NpSrO3 in Imma, no. 74
functional: r2SCAN+U
magnitude of the Np spin magnetic moment with spin-orbit coupling: 2.47 μ_B